Simulation summary

Formula & Symmetry & Theory & Result \\
\hline
Sr5Ta2V2O15 & P-3m1 & PBE+U & max. atomic spin moment m_s 0.000 Bohr magnetons \\
ordered In0.25Ga0.5Al0.25As & P-4m2, No. 115 & HSE06@PBE & computed E_g^dir 1.168 eV \\